| Formula | Space group | System | Theory | Remark | Result |
|---|---|---|---|---|---|
| NiV2O6 | C2/m, no. 12 | - | PBEsol+U+SOC | - | maximum local spin moment 1.730 μ_B; largest orbital moment magnitude on any atom 0.172 μ_B |
| ZrRuZnIn | F-43m | - | DFT-LDA | - | DOS near EF (about ±0.2 eV) 0.843 states/eV per atom; mean carrier speed at the Fermi energy 3.138 10⁵ m/s |
| Sr2Cu2In | Immm, no. 71 | - | DFT (PBEsol) | - | longitudinal wave velocity of the polycrystalline aggregate 3.556 km s⁻¹; polycrystalline transverse sound velocity 1.926 km s⁻¹; Debye characteristic temperature from elastic data 220.2 K |
| ordered Mg0.25Zn0.75S0.5Te0.5 | C2, no. 5 | -0.8% uniaxial strain along [100] | DFT (PBEsol) | - | theoretical band gap Eg 1.6 eV |
| Ga5AlP3Sb3 | P3m1, no. 156 | - | PET-MAD-S 1.6 (machine-learned potential) | - | isotropic shear modulus μ (Hill approximation) 37.75 GPa; isotropic Young's modulus in the Voigt–Reuss–Hill (VRH) scheme 94.24 GPa; elastic constant C11 116.1 GPa; elastic constant C12 36.25 GPa; elastic constant C13 31.23 GPa; elastic constant C33 132.2 GPa |
| Cd3Sn3Bi2AsSb3 | Cm, no. 8 | - | DFT (PBEsol) | - | DOS near EF (about ±0.4 eV) 0.244 states/eV per atom; isotropic shear modulus μ (Hill approximation) 11.00 GPa; isotropic Young's modulus in the Voigt–Reuss–Hill (VRH) scheme 30.22 GPa; max. Γ phonon freq. (computed cell) 216.8 cm⁻¹; excess enthalpy over a mechanical mixture of R3m CdSnAsSb and R3m CdSnBiSb -3.186 meV atom⁻¹; isotropic Poisson ratio (VRH) 0.374 |
| FeCo2AlC | P4/mmm, no. 123 | -2% biaxial strain in the (100) plane | hybrid DFT (HSE06) | doubtful | volume per atom 11 Å^3/atom |
| TiCu2Al3 | P4/mmm | - | hybrid DFT (HSE06) | - | DOS near EF (about ±0.2 eV) 0.259 states/eV per atom |
| LuScTi4Co6 | I4/mmm, no. 139 | - | LDA (VWN) | - | theoretical band gap Eg 0.0 eV |
| CsNa2SbS4 | I-42m, no. 121 | - | PET-OMat-S (machine-learned potential) | - | elastic constant C44 6.62 GPa; max. Γ phonon freq. (computed cell) 358.6 cm⁻¹; isotropic Poisson ratio (VRH) 0.317; longitudinal wave velocity of the polycrystalline aggregate 3.215 km s⁻¹; polycrystalline transverse sound velocity 1.665 km s⁻¹; Debye characteristic temperature from elastic data 176.5 K |
| Cs5HBr2F2 | C2/m | - | DFT (r2SCAN) | - | max. Γ phonon freq. (computed cell) 582.1 cm⁻¹ |
| AgHS | Aem2, no. 39 | - | evGW0@PBEsol | - | theoretical minimum direct band gap 3.870 eV |